DFT (r2SCAN) run on AlN (wurtzite), B content 8.33% of cation sites, (0001) thin film, in-plane biaxial strain -2%, one Al₄₄B₄N₄₈ quasirandom supercell, homogeneous ferroelectric switching along the path through the planar h-BN-like configuration (remark: not checked against measurements) finished: polarisation switching barrier = 521.1 meV per formula unit, total energy change on polarization reversal with the dopant configuration frozen = 0.0 meV per formula unit
DFT (r2SCAN) run on wurtzite GaN with Sc on 58.3% of the cation sites, stress-free, one quasi-random Sc28Ga20N48 cell, uniform polarization reversal through the layered hexagonal structure (remark: not checked against measurements) finished: polarisation switching barrier = 40.6 meV per formula unit, total energy change on polarization reversal with the dopant configuration frozen = 2.8 meV per formula unit
HSE06 on r²SCAN+rVV10 geometries run on GaN (wurtzite), B content 16.7% of cation sites, (0001) thin film, in-plane biaxial strain -3%, one Ga₄₀B₈N₄₈ quasirandom supercell, homogeneous ferroelectric switching along the path through the planar h-BN-like configuration (remark: not checked against measurements) finished: polarisation switching barrier = 431.1 meV per formula unit
DFT (LDA) run on polar o-Hf₀.₅Zr₀.₅O₂ with 3.12% of the cations replaced by Ca and 1.56% of the O sites left vacant as compensation, (001) film, equibiaxial strain -3%, one SQS realization (Zr₁₆Hf₁₅CaO₆₃), lowest unconstrained path found for polarization switching in 32 f.u. (remark: not checked against measurements; the path passes a structure below both polar states) finished: polarisation switching barrier = 28.3 meV per formula unit